Calculated properties

Calculations on Ba2RhPt3Ga4 [P-4m2] with DFT-r2SCAN yield a shear modulus μ of 31.9 GPa, an E of 85.8 GPa, a Poisson's ratio σ of 0.34, a mass per unit volume of 9.97 g/cc, a modulus of hydrostatic compression of 90.3 GPa and an elastic anisotropy (universal index) of 0.33.